We ran transition-state theory on r2SCAN+rVV10 on the reaction [C4H12NSi]* + Ru(C6H6)(chd) → [C4H12NSi]Ru(C6H6)* + chd (Ru(C6H6)(chd) = (benzene)(1,3-cyclohexadiene)ruthenium) at a full inhibitor layer of bis(dimethylamino)dimethylsilane (bound by SiMe2(NMe2)2 + H* → SiC4H12N* + C2H7N; 0.7 per nm²) on methyl-terminated amorphous SiO₂ with residual OH (2.8 Si-CH₃ and 1.4 OH per nm²), a model of SiOCH (1.45 nm² surface unit cell, gas-phase pressure of 10 Pa) (remark: not checked against measurements; from a constrained structure, not a true saddle; one patch of a glass that a learned potential made; the products lie above the transition state; the slab may have a lower form; with estimated vibrations) and found that its log₁₀ of the Arrhenius prefactor for the surface reaction starting from the adsorbed state, in s⁻¹, at 250 °C is 11.5 and its log10[k(250 °C)/s⁻¹] for the adsorbed precursor state reacting is -11.4.
When the reaction MoO2Cl2 → MoO2Cl* + Cl* at a full inhibitor layer of acetic acid (bound by AcOH → C2H3O2* + ½ H2; 7.4 per nm²), less one molecule per cell, on bare W(110) (1.48 nm² cell, gas at 10 Pa) is calculated with transition-state theory on r2SCAN+rVV10 (remark: not checked against measurements; an unconfirmed saddle; the inhibitors move aside, over an unknown barrier; with estimated vibrations), the log₁₀ of the Arrhenius prefactor for the surface reaction starting from the adsorbed state, in s⁻¹, at 400 °C is 13.2 and the log10[k(400 °C)/s⁻¹] for the adsorbed precursor state reacting is -1.2.
When the reaction Hf(NEtMe)4 → C12H31HfN4* + H* (by C-H scission; Hf(NEtMe)4 = tetrakis(ethylmethylamido)hafnium) at a full inhibitor layer of acetylacetone (enol) (bound by Hacac → C5H7O2* + ½ H2; 2.5 per nm²), less one molecule per cell, on bare Ru(0001) (1.57 nm² cell, gas at 10 Pa) is calculated with transition-state theory on r2SCAN+rVV10 (remark: not checked against measurements; with estimated vibrations), the log₁₀ of the Arrhenius prefactor for the surface reaction starting from the adsorbed state, in s⁻¹, at 250 °C is 9.7 and the log10[k(250 °C)/s⁻¹] for the adsorbed precursor state reacting is 4.0.
When the reaction [C4H11N]* + HfCl4 → [C4H11N]·HfCl4* at a full inhibitor layer of butylamine (bound by BuNH2 → C4H11N*; 1.7 per nm²) on a-Si₃N₄ with 4.3 NH₂/nm² and 4.3 NH/nm² (1.16 nm² surface unit cell, gas-phase pressure of 10 Pa) is calculated with transition-state theory on r2SCAN+rVV10 (remark: not checked against measurements; an unconfirmed saddle; its edge-sharing tetrahedra may be unusually reactive; one patch of a glass that a learned potential made; the reference layer relaxed to a lower form; the slab has a lower form; with estimated vibrations), the log₁₀ of the Arrhenius prefactor for the surface reaction starting from the adsorbed state, in s⁻¹, at 250 °C is 13.1 and the log10[k(250 °C)/s⁻¹] for the adsorbed precursor state reacting is -2.6.